First-principles data

The 11 O atoms (those within 4 Å of the defect) at an O vacancy (charge 0; the missing O was bonded to 4 Zn; nearest metals Zn at 1.4 Å, Zn at 1.6 Å, Zn at 1.7 Å, Zn at 2.3 Å and Zn at 3.1 Å) in amorphous In-Zn oxide (In:Zn = 1:2) was studied in DFT (r2SCAN) (remark: not checked against measurements; a learned potential made the glass), where its average initial-state O 1s BE shift vs. the same atoms in the defect-free cell equals 0.07 eV.
Within DFT (r2SCAN), the 14 O atoms (those within 4 Å of the defect) at an O vacancy (charge +2; the missing O was bonded to 1 In and 2 Ga; nearest metals Ga at 1.9 Å, In at 2.2 Å, Ga at 2.3 Å, Ga at 3.2 Å and Ga at 3.3 Å) in amorphous In-Ga oxide (In:Ga = 1:5) (remark: not checked against measurements; a learned potential made the glass; without the cell's charged background, about 0.2 eV higher per unit of positive charge) is found to have an average initial-state O 1s BE shift vs. the same atoms in the defect-free cell of 0.05 eV.